Formula, Space group, System, Method, Remark, Result
tantalum monophosphide (TaP), "P-6m2, #187", -, DFT-PBEsol, -, "electronic density of states near the Fermi level (within about 0.2 eV) 0.145 states/eV per atom; isotropically averaged Drude plasma energy 2.127 eV; ħω_p,ab 1.904 eV; free-carrier plasma energy in the c direction 2.514 eV; (ρλ)_avg over directions 51.07 10⁻¹⁶ Ω m²; resistivity–mean free path product in the basal plane 59.59 10⁻¹⁶ Ω m²"
Sn2SSe2Te, P3m1, at 6 GPa, DFT (LDA), -, electronic density of states near the Fermi level (within about 0.2 eV) 0.515 states/eV per atom
NbSi4W, "Amm2, #38", "+2.4% (010) biaxial strain, out-of-plane dimension fixed", DFT (r2SCAN), -, electronic density of states near the Fermi level (within about 0.2 eV) 0.545 states/eV per atom; mean in-plane stress σ∥ (positive = tensile) 9.332 GPa
C2Ge2PbSi3, "Amm2, #38", pressure: 10 GPa, DFT (LDA), -, electronic density of states near the Fermi level (within about 0.2 eV) 0.230 states/eV per atom
N5Sc4Y, "I4/mmm, #139", "uniaxial strain ∥ [001]: +1%, transverse dimensions constant", DFT-PBE, -, electronic density of states near the Fermi level (within about 0.2 eV) 0.023 states/eV per atom; strain energy Es 1.321 meV/atom; uniaxial stress (tension positive) 3.356 GPa
Fe2MnSi, "Fm-3m, #225", -, PW91, not the ground state, electronic density of states near the Fermi level (within about 0.2 eV) 0.987 states/eV per atom; average vF 1.344 10⁵ m/s; spin polarisation in the vicinity of the Fermi level 98.39 %; largest local spin magnetic moment μ_spin 2.801 Bohr magnetons
CdCuNiTi, "P4mm, #99", -, AM05, -, electronic density of states near the Fermi level (within about 0.2 eV) 0.487 states/eV per atom; average vF 4.082 10⁵ m/s
O2PbSV, "P4/mmm, #123", pressure: 9 GPa, BLYP, -, electronic density of states near the Fermi level (within about 0.2 eV) 0.345 states/eV per atom; spin polarisation in the vicinity of the Fermi level 62.14 %; largest local spin magnetic moment μ_spin 0.964 Bohr magnetons